Simulation summary

* sodium hydrogen selenide in #11: DFT (PBEsol) bulk modulus 20 GPa
* Sc2Pd4ZnGa in #123: DFT (PBEsol) bulk modulus 143 GPa
* NaTaN2 in #166, pressurized to 10 GPa: DFT-LDA calculated lowest direct bandgap 1.869 eV
* NbAu in #123: HSE06 hybrid DFT formation enthalpy -0.10 eV atom⁻¹
* Ba in Cmcm: r2SCAN meta-GGA minimum optical phonon frequency ω_min at the Γ point (imaginary modes negative) 22.36 cm⁻¹
* AuGaSe2 in #84: DFT-LDA volume 26.8 Å3/atom
* SnTiS2Se2 in #156, pressurized to 4 GPa: r²SCAN+rVV10 volume 20.9 Å3/atom
* SnGe6C in #156: DFT-LDA volume 20.8 Å3/atom
* TaPt2SSe5 in #156, pressurized to 1 GPa: HISS+SOC mean density of states in a window of roughly ±0.2 eV centred on EF 0.197 states/eV per atom
* SrNa2SiSSe3 in #8: evGW@r²SCAN calculated band-gap energy 4.35 eV
* In2Ga2Te5S in #8: rVV10 highest Γ-point phonon frequency of the simulation cell 229.2 cm⁻¹, ΔE_mix vs. Cmc21 InGaS3 and Cmc21 InGaTe3 39.48 meV per atom
* SrCdAsI in #166: r²SCAN+rVV10 (remark: doubtful: it includes the strain energy of another functional's geometry) formation enthalpy -1.29 eV atom⁻¹
* HfTa3Si2 in #42: r2SCAN meta-GGA mean density of states in a window of roughly ±0.4 eV centred on EF 0.519 states/eV per atom
* Ba2ZnNAs in #11: DFT (PBEsol) (remark: doubtful) average ε∞ 9.974, κl,avg (300 K) 2.057 W/m·K, mean phonon thermal conductivity κph at room temperature, excluding phonon-isotope scattering 2.065 W/m·K, n∞ (orientational average) 3.158
* Ag2Bi2SeSF4 in Amm2: DFT (PBEsol) average ε∞ 5.595, n∞ (orientational average) 2.365
* BaMgAsCl in #129: HSE06 hybrid DFT effective mass of electrons 0.32 m_0
* MnRh in Pm-3m: GW (G₀W₀@PBEsol) calculated band-gap energy 0.00 eV
* AgTlTe in #62, +1.6% biaxial strain parallel to (001): PET-OMat-S (machine-learned potential) E(ε) − E(0) 1.362 meV per atom, mean in-plane stress (negative in compression) 0.464 GPa
* lead(II) oxide in #87, +1.2% [100]/[001] shear strain: r²SCAN+rVV10 (remark: without LO-TO splitting) highest optical phonon frequency at Γ 531 cm⁻¹
* CsRbBi2S4 in #5, +2.4% [100]/[010] shear strain: DFT (PBEsol) (remark: without LO-TO splitting) highest optical phonon frequency at Γ 297 cm⁻¹
* rubidium orthovanadate in #215: LDA+U minimum optical phonon frequency ω_min at the Γ point (imaginary modes negative) 30.32 cm⁻¹
* Sr3Ga2SnPb in #44: HSE06 hybrid DFT volume 31.7 Å3/atom
* Al2AsSb in #115: HSE06 hybrid DFT minimum optical phonon frequency ω_min at the Γ point (imaginary modes negative) 85.90 cm⁻¹
* TaPd2 in #71, +1.2% biaxial strain parallel to (001): HSE06 hybrid DFT calculated band-gap energy 0.00 eV